At the SevenNet-0 (machine-learned potential) level, a Ge dopant on an Al site in rhombohedral lanthanum aluminate [R-3c, No. 167] (substituted fraction x = 1/8) shows a ΔE<sub>sub</sub> of 4.7 eV. According to r2SCAN, a neutral Zr-on-Hf antisite defect in ZrHf<sub>2</sub>GeO<sub>8</sub> [P2/m, No. 10] (supercell of 24 atoms) has an average outward relaxation of the first-neighbor shell around the defect of 0.019 Å and a largest displacement magnitude among host-lattice atoms of 0.026 Å.